Simulation summary

| Formula | Symmetry | Case | Theory | Remark | Result | experiment |
|---|---|---|---|---|---|---|
| ordered SnSe0.5Te0.5 | Pmm2, #25 | - | r2SCAN | - | unit cell dimension a 4.354 Å; cell length b 6.208 Å; length of lattice vector c 4.526 Å; crystallographic density Dx 6.027 g/cm^3; mean nearest-neighbour (NN) spacing 2.944 Å; average distance d_avg from Sn to the 6 nearest atoms 3.138 Å | - |
| ordered Cd0.5Zn0.5S | R3m, #160 | -2.4% uniaxial strain along [0001] | MVS | - | computed VBM–CBM gap 2.5 eV | - |
| Li2InBS4 | I-4, #82 | - | PET-OMat-S (machine-learned potential) | - | second-order elastic constant C44 33.46 GPa; Poisson's ratio from the Hill-averaged bulk and shear moduli 0.318; longitudinal wave velocity of the polycrystalline aggregate 5.045 km/s; polycrystalline transverse sound velocity 2.605 km/s; Debye temperature (elastic) 324.8 K | - |
| CaAg2Se2 | P-3m1, #164 | - | MACE-MPA-0 (machine-learned potential) | - | mean atomic volume 24 A^3/atom | - |
| ordered MoGe0.5Si1.5 | Pmm2, #25 | on the lattice of Ti2GeSi3 | r2SCAN+SOC | - | N(E) within ~0.2 eV of EF 0.313 states/eV per atom | - |
| ordered RuGe0.2Si0.8 | P4/mmm, #123 | - | r2SCAN+rVV10+SOC | doubtful: it includes the strain energy of another functional's geometry | formation energy per atom -0.6 eV per atom | - |
| PdAu5 | Cmmm, #65 | - | HSE06 | - | mean atomic volume 17 A^3/atom | - |
| SrYSi4 | I-4m2, #119 | on the lattice of SrYAl4 | optB88-vdW | - | N(E) within ~0.2 eV of EF 0.438 states/eV per atom | - |
| TiRuNiAl | F-43m, #216 | on the lattice of TiFeNiAl | PBEsol+DMFT | - | maximum PM-phase persistent d-shell moment 0.111 μ_B; largest instantaneous d-shell magnetic moment 1.555 μ_B; ratio of the quasiparticle effective mass to the band mass 1.228 | - |
| La4N2S3 | C2/c, #15 | +1.5% uniaxial strain along [010] | r2SCAN | - | unit cell dimension a 12.96 Å; cell length b 10.28 Å; length of lattice vector c 6.452 Å; crystallographic density Dx 5.251 g/cm^3; mean nearest-neighbour (NN) spacing 2.552 Å; distance from nitrogen to the closest atom in its first coordination shell 2.343 Å | - |
| AgHg2AlS4 | I-42m, #121 | - | HSE06 | without LO-TO splitting | ω_max(Γ) 423 cm^-1 | - |
| K2Na2SiCN4 | Cm | - | r2SCAN | - | CBM effective mass 0.60 m_0 | - |
| Ba3SrCa2S6 | Cm, #8 | - | HSE06 | - | hole effective mass mh* harmonically averaged over directions 0.618 m_0; alloy formation enthalpy from the P-3m1 parent compounds Ba2CaS3 and Sr2CaS3 6.925 meV/atom | - |
| CsAuCaTe2 | Cmme, #67 | - | r2SCAN+rVV10 | - | CBM effective mass 0.55 m_0 | - |
| ZrPtNiZn | I-4m2 | - | MS-B86bl | - | N(E) within ~0.2 eV of EF 0.611 states/eV per atom; average Fermi velocity 4.665 10⁵ m/s | - |
| Sr2SeS2 | C2/m, #12 | - | HSE06 | - | computed VBM–CBM gap 2.1 eV | - |
| ZnS | P63mc, #186 | +1% biaxial strain in the (0001) plane | HSE06 | - | computed minimum direct band gap 3.267 eV | unstrained ZnS (zinc blende, F-43m): band gap = 3.68 eV (direct, bulk) |
| TiRu5 | P-62m, #189 | - | AM05 | - | N(E) within ~0.2 eV of EF 1.208 states/eV per atom | - |
| K4Na2AsBi | P-6m2, #187 | - | SevenNet-l3i5 (machine-learned potential) | - | second-order elastic constant C44 6.87 GPa; Poisson's ratio from the Hill-averaged bulk and shear moduli 0.290; longitudinal wave velocity of the polycrystalline aggregate 2.835 km/s; polycrystalline transverse sound velocity 1.542 km/s; Debye temperature (elastic) 153.7 K | - |
| ordered Ga0.6In0.4P0.8Sb0.2 | Imm2, #44 | - | PET-MAD-S 1.6 (machine-learned potential) | - | formation energy per atom -0.4 eV per atom | - |
| ScZr2Al6 | P6/mmm, #191 | on the lattice of ScZr2Ga6 | optB88-vdW | - | N(E) within ~0.2 eV of EF 0.407 states/eV per atom | - |
| Ba2AuN | R-3m, #166 | - | PET-MAD-S 1.6 (machine-learned potential) | without LO-TO splitting | ω_max(Γ) 329 cm^-1 | - |
| RbNaTeCl6 | P312 | -3.6% uniaxial strain along [1-100], other dimensions held | r2SCAN+D3(BJ) | without LO-TO splitting | ω_max(Γ) 286 cm^-1 | - |
| GaAlAs2 | R-3m | - | LDA+SOC | - | computed VBM–CBM gap 0.0 eV | - |